Simulation summary

Q: What does DFT (PBEsol) give for the (0001) surface plane of corundum-type Lu<sub>2</sub>S<sub>3</sub> (12.0 Å film)?
A: The surface energy per unit area is 0.29 J/m^2.

Task: estimate the DFT (PBEsol) result for the (110) surface of Li4BaP2 (I41/amd) (6.6 Å film).
Answer: surface energy per unit area 0.65 J/m^2

Task: estimate the r2SCAN meta-GGA result for the (010) surface of SnPb2S3 (Immm) (8.8 Å film) (remark: doubtful: it includes the strain energy of another functional's geometry).
Answer: surface energy per unit area 0.28 J/m^2

Task: estimate the DFT (PBE) result for the (10-10) surface plane of trigonal TaMoN<sub>2</sub> (P-3m1, trigonal) (10.0 Å film).
Answer: surface energy per unit area 1.94 J/m^2

Task: estimate the PET-OMAD-S (machine-learned potential) result for the (110) surface plane of antifluorite Mg<sub>2</sub>Si (6.7 Å film).
Answer: surface energy per unit area 0.91 J/m^2

Q: What does DFT (PBEsol) give for the (100) surface plane of orthorhombic KLaC<sub>2</sub>O<sub>6</sub> (Pmn2<sub>1</sub>, orthorhombic) (5.1 Å film)?
A: The surface energy per unit area is 0.67 J/m^2.

Task: estimate the DFT (PBE) result for the (010) surface plane of orthorhombic NbW<sub>2</sub>Mo<sub>3</sub> (Amm2, orthorhombic) (4.5 Å film).
Answer: surface energy per unit area 2.81 J/m^2

Q: What does DFT (PBEsol) give for the (110) surface plane of orthorhombic OsRuB<sub>4</sub> (Pmm2, orthorhombic) (7.3 Å film)?
A: The surface energy per unit area is 2.39 J/m^2.

Q: What does DFT (PBE) give for the (010) surface plane of orthorhombic ZrO<sub>2</sub> (Pca2<sub>1</sub>, orthorhombic) (15.3 Å film)?
A: The surface energy per unit area is 1.59 J/m^2.
In experiments on ZrO2 (monoclinic, P21/c), the mean surface energy is 2.9 J/m² (surface enthalpy, hydrated surface, averaged over facets, calorimetry on nanoparticles).

Q: What does DFT-LDA give for the (100) surface of Ni4GeSi (Pmn21) (7.5 Å film) (remark: doubtful: it includes the strain energy of another functional's geometry)?
A: The surface energy per unit area is 2.26 J/m^2.

Task: estimate the LAK result for the (100) surface plane of tetragonal KGaF<sub>4</sub> (I-4m2, tetragonal) (7.4 Å film) (remark: doubtful: it includes the strain energy of another functional's geometry).
Answer: surface energy per unit area 0.14 J/m^2

Task: estimate the DFT (PBEsol) result for the (001) surface plane of monoclinic ZnSnO<sub>3</sub> (C2/m, monoclinic) (7.5 Å film).
Answer: surface energy per unit area 0.92 J/m^2

Q: What does DFT (PBE) give for the (100) surface plane of nisbite (NiSb<sub>2</sub>) (5.2 Å film)?
A: The surface energy per unit area is 1.08 J/m^2.

Task: estimate the SCAN result for the (10-10) surface plane of delafossite CuRhO<sub>2</sub> (R-3m, rhombohedral) (4.4 Å film) (remark: doubtful: it includes the strain energy of another functional's geometry).
Answer: surface energy per unit area 1.51 J/m^2

Q: What does r2SCAN meta-GGA give for the (100) surface plane of orthorhombic In<sub>2</sub>GaNAs<sub>2</sub> (Imm2, orthorhombic) (7.8 Å film) (remark: doubtful: it includes the strain energy of another functional's geometry)?
A: The surface energy per unit area is 0.37 J/m^2.

Task: estimate the r2SCAN meta-GGA result for the (100) surface plane of tetragonal AgCuIn<sub>2</sub>S<sub>4</sub> (I-4, tetragonal) (8.4 Å film) (remark: doubtful: it includes the strain energy of another functional's geometry).
Answer: surface energy per unit area 0.90 J/m^2

Task: estimate the r2SCAN meta-GGA result for the (110) surface plane of ferroelectric NaNO<sub>2</sub> (11.9 Å film).
Answer: surface energy per unit area 0.17 J/m^2

Task: estimate the DFT (PBE) result for the (11-20) surface of CoNiGe2Si2 (R3m) (3.9 Å film) (remark: doubtful: it includes the strain energy of another functional's geometry).
Answer: surface energy per unit area 1.08 J/m^2

Q: What does PET-OMAD-S (machine-learned potential) give for the (11-20) surface plane of rhombohedral ordered In<sub>0.4</sub>Al<sub>0.6</sub>As (R3m, rhombohedral) (4.1 Å film)?
A: The surface energy per unit area is 0.57 J/m^2.

Task: estimate the DFT (PBE) result for the (010) surface of RbYCdAs2 (Cmc21) (15.0 Å film) (remark: doubtful: it includes the strain energy of another functional's geometry).
Answer: surface energy per unit area 0.87 J/m^2

Q: What does PET-OMat-S (machine-learned potential) give for the (11-20) surface plane of hexagonal TiN (P-6m2, hexagonal) (5.7 Å film)?
A: The surface energy per unit area is 2.12 J/m^2.

Task: estimate the optB86b-vdW result for the (110) surface of MnCo (Pm-3m) (6.0 Å film) (remark: doubtful: it includes the strain energy of another functional's geometry).
Answer: surface energy per unit area 2.82 J/m^2

Task: estimate the r2SCAN meta-GGA result for the (001) surface plane of scheelite-type ThGeO<sub>4</sub> (11.5 Å film).
Answer: surface energy per unit area 1.08 J/m^2

Q: What does rev-vdW-DF2 give for the (11-20) surface of MoSiC2 (P63mc) (6.2 Å film) (remark: doubtful: it includes the strain energy of another functional's geometry)?
A: The surface energy per unit area is 2.10 J/m^2.